When BeZn5S4Te2 in R3 is calculated with DFT-r2SCAN, the volume is 21 Å³ per atom. We ran DFT-r2SCAN on Ba7Sb3N2 in I4/mmm (at 1.5 GPa) and found that its volume is 34 Å³ per atom. When orthorhombic intermetallic RhPd5 in Cmmm is calculated with r²SCAN+SOC, the volume is 15 Å³ per atom. When monoclinic As2NNi2Sr2 in C2/m (+1% uniaxial deformation along [001]) is calculated with DFT-PBEsol, the volume is 18 Å³ per atom. When orthorhombic intermetallic Nb3Al2Mo3 in Immm is calculated with MACE-MPA-0 (machine-learned potential), the volume is 17 Å³ per atom. We ran SevenNet-0 (machine-learned potential) on LaRu12B6 in R-3m and found that its volume is 13 Å³ per atom. When orthorhombic ordered Sc3Te0.5Se0.5 in Amm2 (+3% (001) biaxial strain) is calculated with DFT-PBEsol, the volume is 23 Å³ per atom. When cubic intermetallic TiNi4Pt in F-43m (external pressure of 10 GPa) is calculated with DFT-PBEsol, the volume is 11 Å³ per atom.